Within DFT (PBEsol), B4 Ca2 Pt2 Rh3 (Fmmm) is found to have a bulk resistivity at room temperature of 44.0 uOhm cm.
Ag3 Ni2 (R3̄m) was studied in DFT-LDA, where its mean density of states in a window of roughly ±0.2 eV centred on EF equals 0.889 states/eV per atom and its spin polarization P close to the Fermi level equals -35.89 %.
Within r2SCAN meta-GGA, Hf₂InC MAX phase (at p = 12 GPa) is found to have a bulk resistivity at room temperature of 11.0 uOhm cm. Measurements on Hf2InC (P63/mmc) at ambient pressure find a resistivity of 19 μΩ cm (300 K).
CsCl-type KH (Pm-3m) was studied in AFQMC, where its atomisation energy per atom equals 1.825 eV/atom. In the lab, KH (Fm-3m) shows a cohesive energy of 1.89 eV per atom.
Pd1 Si2 V2 (Immm) (fixed Ti₂PdSi₂ cell) was studied in HSE06 hybrid DFT, where its lowest zone-center optical phonon frequency (negative if imaginary) equals 103.4 cm⁻¹.
Within PBEsol+DMFT, Mn1 Te4 Ti1 (P3̄m1) (at p = 2 GPa) is found to have a highest long-lived on-site d-electron moment in the paramagnetic (PM) phase of 2.986 Bohr magnetons and a largest instantaneous d-electron local moment of 3.239 Bohr magnetons.
Within r2SCAN meta-GGA, Al6 As5 P1 (C222) ((001) in-plane biaxial strain of +1.5%) is found to have a strain-induced change in total energy of 3.756 meV atom⁻¹ and an avg. in-plane stress (+ = tension) of 1.763 GPa.
Within HSE06 hybrid DFT, ordered MgTe₀.₂₅Se₀.₇₅ (Pm3̄m) ((111) in-plane biaxial strain of +2%) is found to have a theoretical Eg^dir of 1.765 eV, a strain-induced change in total energy of 6.841 meV atom⁻¹ and an avg. in-plane stress (+ = tension) of 2.426 GPa.
CaTlO6I (P312) was studied in SevenNet-0+D3(BJ) (machine-learned potential) (remark: without LO-TO splitting), where its highest-frequency Γ mode without LO–TO splitting equals 637 cm⁻¹.
Fe1 In2 (Fmmm) was studied in r2SCAN meta-GGA (remark: not the ground state), where its bulk modulus equals 61 GPa.
MgY3N (Pm-3m) (+3% biaxial strain in the (001) plane) was studied in DFT (PBEsol), where its lowest zone-center optical phonon frequency (negative if imaginary) equals 116.7 cm⁻¹.
alpha-cristobalite SiO₂ (P4₁2₁2) ((100) in-plane biaxial strain of +2%) was studied in HSE06 hybrid DFT, where its unit-cell edge length c equals 7.241 Å, its crystal density equals 2.095 g/cm³, its average nearest-neighbor distance ⟨dNN⟩ equals 1.607 Å, its shortest bond length from Si to its first coordination sphere equals 1.606 Å and its longest Si–neighbour distance in the first coordination sphere equals 1.609 Å. In experiments on unstrained SiO2 (cristobalite, P41212), the density is 2.26 g/cm³ (X-ray density, phase in fly ash sintered at 1200 C, X-ray diffraction). In experiments on unstrained SiO2 (low cristobalite, P43212), a = 4.97, c = 6.93 Å.
Cd6 Hf1 O8 (Fm3̄m) was studied in HSE06 hybrid DFT, where its theoretical Eg^dir equals 1.557 eV.
Mo1 Ta10 V1 (C2/m) was studied in PET-OMat-S (machine-learned potential), where its cell volume per atom equals 17.7 Å^3/atom.
Within SG4, BeAgAuGeS4 (I-4) is found to have a CBM effective mass of 0.12 m_e.
Au2 Rb2 S3 Se1 (Amm2) was studied in DFT-LDA, where its E_mix (ref. RbAuS₂ and RbAuSe₂, both P4/mbm) equals 2.930 meV atom⁻¹.